{"formula": "4H-SiC(0001) with a monolayer of H (one on each outermost Si atom)", "case": "etch step (*C)3Si• + CH2F2(g) → (*C)3SiF + CH2F(g) (the dangling bond taking F from CH2F2), cell area 0.98 nm²", "xc": "r²SCAN+rVV10", "remark": "on the hexagonally stacked one of this polytype's two terraces", "Si-F distance at the transition state (a bond that the reaction forms) [Å]": 2.11, "scissile F–C bond length in the transition structure [angstrom]": 1.64, "TS imag. freq. (lower limit) [cm-1]": 696}
{"formula": "Ge(111), with one H on each top Ge atom", "case": "etch step (*Ge)SiH2F + HF(g) → *GeH + SiH2F2(g) (HF breaking the last Si-Ge back bond), 1.25 nm² cell", "xc": "r²SCAN+rVV10", "Si-F distance at the transition state (a bond that the reaction forms) [Å]": 1.94, "Ge-H distance at the transition state (a bond that the reaction forms) [Å]": 1.81, "scissile F–H bond length in the transition structure [angstrom]": 1.24, "scissile Si–Ge bond length in the transition structure [angstrom]": 2.69, "TS imag. freq. (lower limit) [cm-1]": 939}